Calculated properties

added fluorine atom in amorphous Ta$_{50}$Si$_{20}$N$_{30}$, multi-cell average, minimum-energy site / r²SCAN (remark: a most stable site has a host atom moved to another place, and a lower one may have been missed; a learned potential made the glass) / r$_{min}$ from F to the host: 2.12 angstrom / number of nearest neighbours of F: 3